Calculated properties

## Se-Ge-S glass (32 at.% Ge and 24 at.% S, balance Se)
r2SCAN with HSE06's shift results
remark: a learned potential made the glass
index of refraction (n) for 1550 nm light: 2.320